Computed values

Within r²SCAN, As7 In8 Sb1 in P-4m2 (under biaxial strain of +2.4% in the (001) plane) is found to have a cell parameter a of 8.938 Å, a unit cell dimension c of 5.987 Å, a mass density of 5.432 g/cc, an average nearest-neighbor distance ⟨dNN⟩ of 2.673 Å, a shortest As–neighbor distance in the first coordination shell of 2.659 Å and a d_max from As to its first coordination shell of 2.692 Å. wurtzstannite Cu2ZnSnS4 (under biaxial strain of -2.4% in the (010) plane) was studied in HSE, where its cell parameter a equals 7.468 Å, its b-axis length equals 6.811 Å, its unit cell dimension c equals 6.178 Å, its mass density equals 4.644 g/cc, its average nearest-neighbor distance ⟨dNN⟩ equals 2.315 Å and its shortest Cu–neighbor distance in the first coordination shell equals 2.294 Å. In experiments on unstrained Cu2ZnSnS4 (tetragonal, I-4), the density is 4.61 g/cm³. Within HSE06+D3, La2Te2S in R-3m is found to have a cell parameter a of 4.470 Å, a unit cell dimension c of 30.92 Å, a mass density of 5.260 g/cc, an average nearest-neighbor distance ⟨dNN⟩ of 3.090 Å, a shortest La–neighbor distance in the first coordination shell of 3.080 Å and a d_max from La to its first coordination shell of 3.128 Å. F1 Hg1 in I4/mmm (at a pressure of 1.5 GPa) was studied in HSE06+D3, where its cell parameter a equals 3.652 Å, its mass density equals 9.953 g/cc and its ΔV/V0 equals -4.702 %. In experiments on F1 Hg1 (D3_1 type, I4/mmm) at ambient pressure, a = 3.67, c = 10.9 Å. In experiments on F1 Hg1 (I4/mmm) at ambient pressure, the density is 8.73 g/cm³.